First-principles data

Calculations on an oxygen substitutional on nitrogen (ON) in CNNbTa (R3m) (dopant: O, 25%) with LDA yield a density of states within about 0.4 eV of the Fermi energy of 0.324 states/eV per atom.
Calculations on a selenium substitutional on bromine (SeBr) in BrPPt (P3m1) (1/9 substitution) with PBE+D3(BJ) yield a density of states within about 0.4 eV of the Fermi energy of 0.264 states/eV per atom.
With PBEsol, we obtain for an aluminum substitutional on ruthenium (AlRu) in O2Ru (P42/mnm) (1/8 substitution) a density of states within about 0.4 eV of the Fermi energy of 0.653 states/eV per atom.
Calculations on ordered ZrAs0.25P1.75 (Pm) with PBE yield a density of states within about 0.4 eV of the Fermi energy of 0.180 states/eV per atom.
Calculations on PbSnTe2 (Pmma) with PBEsol yield a density of states within about 0.4 eV of the Fermi energy of 0.159 states/eV per atom.
Calculations on a neutral Nb vacancy in HfNbN2 (Pmma) (32-atom cell) with PBE yield a density of states within about 0.4 eV of the Fermi energy of 0.389 states/eV per atom.
Calculations on Mo2S8SnTa (P-6m2) with LDA yield a density of states within about 0.4 eV of the Fermi energy of 0.235 states/eV per atom.
Calculations on a gallium substitutional on tin (GaSn) in ordered Si0.5Ge0.25Sn0.25 (R3m) (1/7 substitution) with LDA yield a density of states within about 0.4 eV of the Fermi energy of 0.124 states/eV per atom.
With PBE, we obtain for a neutral Hf vacancy (next to 3 C and 3 N) in Hf4Zr2C3N3 (Cm) (24-atom cell) a density of states within about 0.4 eV of the Fermi energy of 0.160 states/eV per atom.
Calculations on Cl8CoLi6 (I4/mmm) with PBE (remark: doubtful) yield a density of states within about 0.4 eV of the Fermi energy of 0.257 states/eV per atom and a spin polarisation near the Fermi level of -99.38 %.
With PBE, we obtain for Mo substituting for W in NbWS4 (P-6m2) (1 in 4) a density of states within about 0.4 eV of the Fermi energy of 0.358 states/eV per atom.
With r2SCAN, we obtain for ordered In0.5Ga0.5B3N2P2 (Cm) a density of states within about 0.4 eV of the Fermi energy of 0.103 states/eV per atom.
Calculations on a titanium substitutional on niobium (TiNb) in CNNb2 (R-3m) (dopant: Ti, 12.5%) with r2SCAN+SOC yield a density of states within about 0.4 eV of the Fermi energy of 0.296 states/eV per atom.
Calculations on ordered VSSe0.5Te0.5 (P3m1) with PBE+D3(BJ) yield a density of states within about 0.4 eV of the Fermi energy of 0.590 states/eV per atom, a spin polarisation near the Fermi level of -23.58 % and a maximum atom-resolved spin moment of 0.770 μB.
Calculations on a phosphorus substitutional on silicon (PSi) (site 2 of 4) in CSi7 (P-4m2) (1/28 substitution) with PBEsol yield a density of states within about 0.4 eV of the Fermi energy of 0.125 states/eV per atom.
Calculations on an yttrium substitutional on scandium (YSc) in cubic Laves phase Fe2Sc (1/8 substitution) with PBE yield a density of states within about 0.4 eV of the Fermi energy of 0.835 states/eV per atom, a M_tot per cell of 22.44 μB and a maximum atom-resolved spin moment of 1.796 μB.
Calculations on hexagonal Pd2Ge (P-62m) with AM05 yield a density of states within about 0.4 eV of the Fermi energy of 0.231 states/eV per atom.
Calculations on a cadmium substitutional on aluminum (CdAl) (site 2 of 2) in Al4C5Zr2 (R-3m) (dopant: Cd, 25%) with AM05 yield a density of states within about 0.4 eV of the Fermi energy of 0.332 states/eV per atom.
With PBEsol, we obtain for a neutral hafnium vacancy defect (VHf) in C15 HfZn2 (Fd-3m) (cell size N_atoms = 24) (remark: doubtful: the average over energy may be far from the value at the Fermi level itself, and can even change the other way) a density of states within about 0.4 eV of the Fermi energy of 0.723 states/eV per atom.
With PBEsol, we obtain for a bismuth substitutional on tellurium (BiTe) in As2Cu2Mg3Te (P4/mmm) (1/4 substitution) a density of states within about 0.4 eV of the Fermi energy of 0.343 states/eV per atom.
Calculations on a neutral tellurium-on-niobium antisite (TeNb) (next to 2 Se and 4 Te) in NbSeTe (Cm) (cell size N_atoms = 27) with PBE yield a density of states within about 0.4 eV of the Fermi energy of 0.471 states/eV per atom.
With PBEsol, we obtain for hcp Au (P63/mmc) (remark: doubtful) a density of states within about 0.4 eV of the Fermi energy of 0.258 states/eV per atom.
With AM05, we obtain for PdPtSi2 (Pm) a density of states within about 0.4 eV of the Fermi energy of 0.250 states/eV per atom.
Calculations on an antimony substitutional on hafnium (SbHf) (site 2 of 4) in CHf6N5 (P2/m) (dopant: Sb, 8.33%) with revTPSS yield a density of states within about 0.4 eV of the Fermi energy of 0.264 states/eV per atom.
With PW91, we obtain for ordered TiGe0.5Si1.5 (C222) a density of states within about 0.4 eV of the Fermi energy of 0.352 states/eV per atom.
Calculations on an oxygen substitutional on hydrogen (OH) in H4Li4Rh (I4/m) (1/16 substitution) with r2SCAN yield a density of states within about 0.4 eV of the Fermi energy of 0.125 states/eV per atom.
Calculations on CSiV2 (R-3m) with LDA yield a density of states within about 0.4 eV of the Fermi energy of 0.890 states/eV per atom.
With PBEsol, we obtain for an oxygen substitutional on nitrogen (ON) in NTi3Zn3 (Fd-3m) (1/4 substitution) a density of states within about 0.4 eV of the Fermi energy of 0.703 states/eV per atom.
Calculations on Si2TiW (P-6m2) with PBE yield a density of states within about 0.4 eV of the Fermi energy of 0.512 states/eV per atom.
Calculations on Se substituting for Te (site 2 of 3) in TiPtSTe3 (Pm) (1 in 12) with LDA yield a density of states within about 0.4 eV of the Fermi energy of 0.295 states/eV per atom.
With WC, we obtain for GeSiW (I4mm) a density of states within about 0.4 eV of the Fermi energy of 0.195 states/eV per atom.
With PBEsol, we obtain for Cd substituting for Ag (site 2 of 3) in AuAg5 (P-3m1) (1 in 20) a density of states within about 0.4 eV of the Fermi energy of 0.256 states/eV per atom.